crystal, space group, case, functional, remark, result
"1st intermediate of aq. Si-Ge cleavage by HF (Si(OH)3-GeH3, cluster model for SiGe)", -, "3 further explicit waters, etchant at 1 mol/L, associative path; at this point: adduct", B3LYP-D4/C-PCM, -, distance between the central Si and the leaving Ge 2.403 angstrom; d(Si–F) of the new bond 1.760 angstrom; new bond–leaving group bond angle 88 deg
gaseous tris(acetylacetonato)indium (In(acac)3), -, "O atom (bonded to C and In; one of 6 alike), isolated molecular species", RPBE ΔSCF on r2SCAN+rVV10 geometries, "its lab check passed, but lacked some of these elements", "O 1s CEBE (vs. vacuum, calibrated to one measured line) 536.65 eV; ΔBE(O 1s) vs. gas-phase H2O (reference O bonded to 2 H) -3.25 eV"
the reaction SiN(CH3)2* → N(CH3)2* + Si* on Ru/Si-terminated CsCl-type RuSi(110), -, -, harmonic transition-state theory on r2SCAN+rVV10//rev-vdW-DF2, the same calculation in rev-vdW-DF2 missed its lab check on barriers, "decadic logarithm of the forward rate coefficient in s⁻¹ at 200 °C -3.3; decadic logarithm of the forward rate coefficient in s⁻¹ at 300 °C -0.6; decadic logarithm of the forward rate coefficient in s⁻¹ at 400 °C 1.3; common logarithm of the rate constant of the back reaction in s⁻¹ per site, at 300 °C and unit coverages 11.0"
tetragonal (P42/nmc) HfO2 with Sn on 6.25% of the cation sites, -, "stress-free, one quasi-random Hf30Sn2O64 cell", DFT-r2SCAN, not checked against measurements; the tetragonal cell has distorted in this method, "min(apc, bpc, cpc) 5.070 angstrom; intermediate pseudocubic lattice parameter 5.096 angstrom; maximum pseudocubic lattice parameter 5.248 angstrom"
Sc5Re2C7, Cmmm, "r2SCAN-relaxed structure, c < a < b", r2SCAN with spin–orbit coupling + Boltzmann transport with a constant mean free path, the same calculation in r2SCAN missed its lab check; a component's sign depends on the scattering that is assumed; so anisotropic that a polycrystal's value can lie far from the mean, "ordinary Hall effect (OHE) coefficient in a weak a-axis magnetic field at 295 K (negative for electrons) 6.22 ×10⁻¹⁰ m³/C; ordinary Hall coefficient for B ∥ b and ωcτ ≪ 1 at 295 K (RH < 0 for electrons) -2.60 ×10⁻¹⁰ m³/C; low-field ordinary RH (295 K, H ∥ c) 16.0 ×10⁻¹⁰ m³/C; low-field ordinary Hall constant at 295 K, averaged over field directions (positive if hole-like) 6.53 ×10⁻¹⁰ m³/C"
bare Rh(111) slab, -, "surface Rh atom (bonded to 9 Rh, and to 2 C of the adsorbate; 0.1 Å above the adsorbate-free surface's top heavy atom; one of 2 alike) beside intact adsorbed aniline, areal coverage of 1.01 per square nanometer", RPBE ΔSCF on r2SCAN+rVV10 geometries, "its lab check passed, but had no case like this", Rh 3d5/2 core-level binding energy relative to EF (calibrated against one experimental peak) 307.16 eV; Rh 3d5/2 binding energy shift relative to the substrate peak -0.06 eV
"aqueous conversion of [RuO(HO2)2(O2)(H2O)] (trigonal bipyramidal, triplet, ligand bound by 3 O, protonated at O ×2) to [RuO(HO2)2(O2)] (trigonal bipyramidal, singlet, ligand bound by 4 O, protonated at O ×2)", -, "balanced by liquid water; ligand, in any protonation state: peroxide", ωB97M-V/SMD//B3LYP-D4 with no outer waters, "not checked against measurements; a ligand is largely a radical, so the oxidation state is only formal", standard Gibbs energy difference (products − reactants) at 25 °C 4.6 kJ mol⁻¹
gaseous AlMe2(GeH3), -, name: (germyl)dimethylaluminium, r2SCAN-D4//ωB97X-D3(BJ), not checked against measurements, vertical ionization energy 8.89 eV; adiabatic ionization potential 8.14 eV; adiabatic electron affinity (EA_a) 0.66 eV; anion VDE 1.39 eV
adsorbate-free Cu(111), -, "one impact of a neutral 5 eV Cl atom, arriving at 90° to the surface plane, directed at a point 0.1 Å from the highest copper atom, line of approach 0.10 Å from top Cu and 1.36 Å from Cu 2.1 Å down from the top, target at 0 K", DFT-r2SCAN, "not checked against measurements; one trajectory, not a mean", "lasting energy change (of the relaxed slab holding the Cl and whatever left it, at rest, over the untouched slab and the free projectile) -3.52 eV"
clean surface of InGaZnO4 in the amorphous phase, -, "N atom (bonded to 2 C and Zr, and to In of the surface) of intact adsorbed Zr(NMe2)4, areal coverage of 0.86 per square nanometer", HSE06 ΔSCF on r2SCAN+rVV10 geometries, "its lab check passed, but had no case like this; one small patch, and a learned potential made the glass; partly dissociated, with a bond stretched by over 18%", "EB(N 1s) (adsorbate-free surface E_vac = 0, calibrated to one experimental line) 403.94 eV"
RhAl, Pm-3m, "hydrogen atoms inserted at random interstitial positions, c = 2.8/100 per lattice site", LDA on PBEsol geometries, -, N(EF) 0.35 states/(eV atom)
one Al atom filling a single Si vacancy 4.4 Å beneath the Co/Si-terminated (100) facet of CoSi, -, -, RPBE on rescaled rev-vdW-DF2 geometries, the same calculation in rev-vdW-DF2 missed its lab check on pure metals; the clean slab may be magnetic, Al_Si defect formation energy with chemical potentials from solid Al and solid Si 0.05 eV
Cu3Au, Pm-3m, "γ-line for a rigid shift of 1/2[1-10] on the (111) plane, interplanar spacing at the slip plane 2.22 Å, 3% tensile strain normal to the slip plane, work against the constant normal stress included", LDA on r2SCAN geometries, not checked against measurements, "unstable stacking fault energy γ_usf with relaxation only normal to the slip plane 448 mJ/m²; generalised stacking fault energy at complete slip, with relaxation restricted to the normal direction 127 mJ/m²"
an adatom of Li on free-standing monolayer h-BN, -, -, r2SCAN+rVV10 with spin–orbit coupling, the conduction band edge is a weakly bound state; such values missed their lab check, (+1/0) CTL below the CBM 2.57 eV
clean cubic TaN(100) in a distorted geometry, -, "N atom (bonded to 2 C, and to Ta of the surface) of intact adsorbed pyridine, areal coverage of 0.65 per square nanometer", PBEsol ΔSCF on r2SCAN+rVV10 geometries, "its lab check passed, but had no case like this; the thin slab distorts; the surface is metastable, as it has a lower form; the slab is probably too thin, so it may be 0.4 eV off", N 1s core-level binding energy relative to EF (calibrated against one experimental peak) 398.40 eV; N 1s binding energy shift relative to the substrate peak -0.24 eV
"hydroxylated monoclinic ZrO2(-111), with 4.5 bridging OH per nm²", -, "reaction O-[C6H11]* + Ru(EtCp)2 → O-Ru(EtCp)* + [C6H11]EtCp (Ru(EtCp)2 = bis(ethylcyclopentadienyl)ruthenium) at a full inhibitor layer of 3-hexyne (bound by hexyne + H* → C6H11*; 3.0 per nm²), less one molecule per cell,, 1.33 nm² cell", ωB97M-V//r2SCAN+rVV10, not checked against measurements; other bonds change too; the reference layer relaxed to a lower form; the separated products may be too high, "reaction energy including product desorption, relative to the separated reactants 1.49 eV"
amorphous In-Ga-Zn-O (In:Ga:Zn = 4:1:1), -, "In atom (bonded to 6 O; 3.76 Å from the defect) at an O vacancy holding two H (charge 0; as two H on metals; the missing O was bonded to 3 In and 1 Ga; nearest metals In at 2.2 Å, In at 2.2 Å, In at 2.2 Å, Ga at 2.3 Å and In at 3.1 Å)", LAK on r2SCAN geometries, "such values missed their lab check, which had only other elements; a learned potential made the glass", ¹¹⁵In quadrupolar coupling constant C_Q 201 MHz
β-Si3N4(0001) with 6.0 NH2 and 6.0 NH per nm², -, "band of the C-C stretch of CH bonded to two C and Hf (mixed with the bend of CH bonded to two C and Hf; the 2nd highest in wavenumber of 3 such; 6 modes per cell) at the reacting site after the step N-H* + Hf(MeCp)2Me(OMe) → N-Hf(MeCp)2(OMe)* + CH4, 1.5 nm² cell", rev-vdW-DF2, not checked against measurements; the product may have lower forms, infrared intensity per cell for polarization perpendicular to the surface 1.6 km/mol
H interstitial in a stack of amorphous Al2O3 between two TiN(001) electrodes, -, "7.4 Å from the outer electrode plane, interface 1, amorphous Al2O3 region, 8.6×10¹³ per cm²", LAK, one site in one model; includes a wider rearrangement of the stack; only one void was searched; not checked against measurements, "defect formation energy for electrons exchanged with the electrode Fermi level, with respect to H2 molecules -0.46 eV"
amorphous In-Ga-Zn oxide (In:Ga:Zn = 2:2:1), -, "O atom (bonded to 1 In, 1 Ga and 1 Zn at 1.83 to 2.09 Å), defect-free, quenched sample 3", DFT-r2SCAN, such values missed their lab check; a learned potential made the glass, NQCC C_Q for ¹⁷O 5.73 MHz; quadrupolar asymmetry 0.50
bare MgO (100) substrate, -, "reacted acetic acid (split into C2H3O2 (on Mg) and H (on O)), areal coverage of 0.71 per square nanometer", r2SCAN on r2SCAN+rVV10 geometries, other products may be lower, vacuum level with the adsorbate relative to that of the adsorbate-free surface 0.17 eV
YAl3N4, Cm, "W_Y, ordered phase of the alloy", DFT-HSE06, -, "shortest W–N bond length, q = +3 1.84 angstrom; off-centre displacement of the W atom at charge +3 0.03 angstrom; shortest W–N bond length, q = +2 1.89 angstrom; off-centre displacement of the W atom at charge +2 0.01 angstrom; shortest W–N bond length, q = +1 1.95 angstrom; off-centre displacement of the W atom at charge +1 0.14 angstrom"
"Ti-site co-substituted SrTiO3 perovskite (1 Mg + 2 Ta, 8-f.u. cell)", -, "lowest-energy configuration found, zero stress, space group P1, pseudocubic axes with a ≤ b ≤ c", PBEsol on r2SCAN+rVV10 geometries, this method missed its lab check; its symmetry isn't settled, electronic contribution to the permittivity along a 5.56; relative permittivity at optical frequencies for E ∥ b 5.56; ε∞ along c 5.43
gas-phase reaction Cu(guan)2 → Cu(guan) + guan, -, "guan: N,N'-diisopropyl-2-dimethylamidoguanidinato", PBE0-D3(BJ), not checked against measurements, BDE at 298 K 291.4 kJ mol⁻¹; ΔS of reaction at T = 298 K and p = 1 bar 219 J/(mol K)
gaseous PtS2⁺, -, "quartet, rearranged, cation of: platinum disulfide", B2GP-PLYP-D3(BJ)//ωB97X-D3(BJ), "the doublet is spin-contaminated, so the true gap may differ much; a ground state's spin is unsure", electronic energy difference E(doublet) − E(quartet) -0.09 eV
wurtzite-structure AlN with 16.7% of its cation sites occupied by B, -, "(0001) film, 0% biaxial strain, one Al40B8N48 SQS, single-domain", DFT-PBEsol, not checked against measurements, "piezoelectric stress constant e33 1.37 C/m²; piezoelectric stress constant e31 -0.55 C/m²; piezoelectric stress constant e15 -0.22 C/m²; effective thin-film piezoelectric coefficient e31,f -0.97 C/m²"
unimolecular gas-phase decomposition of FeI(CO) to FeI + CO, -, -, B2GP-PLYP-D3(BJ)//ωB97X-D3(BJ), not checked against measurements; a ground state's spin is unsure, bond dissociation energy D_0 1.97 eV
Nb2AlC MAX phase, P63/mmc, -, DFT-r2SCAN, not checked against measurements, contribution of open sheets to the total Fermi surface area 100 %
bare RuAl (110) substrate, -, "surface Ru atom (bonded to 6 Al and 4 Ru, and to 2 C of the adsorbate; 0.1 Å above the adsorbate-free surface's top heavy atom; one of 2 alike) beside intact adsorbed HfCp(NMe2)3, areal coverage of 1.00 per square nanometer", RPBE ΔSCF on r2SCAN+rVV10 geometries, "its lab check passed, but had no case like this; partly dissociated, with a bond stretched by over 18%; at best metastable, as a reacted form is lower", Ru 3d5/2 binding energy shift relative to the substrate peak 0.24 eV
"(Sr, Ge)-codoped w-GaN with Sr on 12.5% and Ge on 12.5% of cation sites", -, "zero external stress, random alloy modelled by one Ga36Sr6Ge6N48 SQS, no domain walls", DFT-PBEsol, "not checked against measurements; the gap is narrow, which makes responses unsure", "piezoelectric stress constant e33 0.72 C/m²; piezoelectric stress constant e31 -0.32 C/m²; piezoelectric stress constant e15 -0.31 C/m²; effective thin-film piezoelectric coefficient e31,f -0.55 C/m²"
"hydroxylated α-cristobalite SiO2(101) (single silanols, 4.9 OH/nm²)", -, "surface O atom (bonded to H and Si, and to Hf of the adsorbate; level with the adsorbate-free surface's top heavy atom) beside the adsorbed product of the step O-HfCl3* + N2H4 → O-HfCl2(NHNH2)* + HCl (earlier: HfCl4 binds at O-H and loses Cl as HCl), areal coverage of 0.61 per square nanometer", PBEsol ΔSCF on r2SCAN+rVV10 geometries, "its lab check passed, but had no case like this; the product may have lower forms", "EB(O 1s) (adsorbate-free surface E_vac = 0, calibrated to one experimental line) 539.27 eV; O 1s binding energy shift relative to the substrate peak 1.33 eV"
stack of 4 WSe2 monolayers arranged as AbA CaC AcA CaC, -, "stacking notation starts at the bottom, capitals mark anions", optB86b-vdW, not checked against measurements, calculated energy band gap 1.10 eV